DFT results

| Compound | System | Theory | N 2p character of the vertically ionized orbital [%] | H 1s character of the vertically ionized orbital [%] | Ti 3d character of the vertically ionized orbital [%] | Root-mean-square radius of the orbital emptied on vertical ionisation [Å] |
|---|---|---|---|---|---|---|
| gaseous Ti(NMe2)3(OSiH3) | name: tris(dimethylamido)(siloxo)titanium | ωB97M-V//ωB97X-D3(BJ) | 67 | 17 | 10 | 1.6 |